{"formula": "SmRbO2", "sg": "R-3m", "case": "600 K", "xc": "r2SCAN meta-GGA", "cubic-to-harmonic force ratio in percent at classical thermal displacements": 28, "percentage contribution of four-phonon processes to the scattering of heat-carrying phonons": 21, "coherence contribution to lattice thermal conductivity in percent": 9}